Calculated properties

With r2SCAN, we obtain for a (221)-oriented Zr2N surface (P4_2/mnm) a work function of 3.1 eV. With r2SCAN, we obtain for a (211)-oriented ordered Nb3In0.5Al0.5 surface (Pm-3) a work function of 3.9 eV. Calculations on the (31-3) surface of Ti5Nb2Mo5 (C2/m) with r2SCAN yield a work function of 4.5 eV. With r2SCAN+rVV10, we obtain for a (11-20)-oriented Ta7Ru6B8 surface (P6/m) a work function of 4.8 eV.